r2SCAN + T-matrix and Boltzmann transport predicts that Y on Si's site in 3C-SiC [F-43m] (charge -1, no free-carrier scattering, 1e20 defects/cm³) (remark: this method missed its lab check on dopants that give free carriers; the defect's scattering is probably a little low) has an avg. phonon-defect relaxation rate 1/τ_def (f = 2 THz) of 1.2 ns⁻¹, an avg. phonon-defect relaxation rate 1/τ_def (f = 3 THz) of 16 ns⁻¹, an avg. phonon-defect relaxation rate 1/τ_def (f = 4 THz) of 540 ns⁻¹, an avg. phonon-defect relaxation rate 1/τ_def (f = 6 THz) of 110 ns⁻¹, an avg. phonon-defect relaxation rate 1/τ_def (f = 8 THz) of 100 ns⁻¹ and an avg. phonon-defect relaxation rate 1/τ_def (f = 12 THz) of 68 ns⁻¹.